- an O vacancy near the interface of nitrided SiO2 on the polar faces of 4H-SiC, 2.0 Å into the amorphous SiO2 from interface 1, the Si face, (0001), of 4H-SiC against nitrided SiO2, at a site bonded to 2 Si: r²SCAN (remark: one site in one model; shallow levels aren't counted; probably a metastable form) stable charge state in the p-type limit (EF at the top of the 4H-SiC valence band) 2 e
- interface-adjacent O vacancy in the Al₂O₃/4H-SiC(0001) heterostructure, 2.9 Å into the amorphous Al2O3 from interface 1, the Si face, (0001), of 4H-SiC against Al2O3, at a site bonded to 3 Al: r²SCAN (remark: one site in one model; shallow levels aren't counted; includes a wider rearrangement of the stack; a lower structure may be missing) stable charge state in the p-type limit (EF at the top of the 4H-SiC valence band) 2 e, stable defect charge in the n-type limit (EF = E_CBM) of 4H-SiC 0.00 e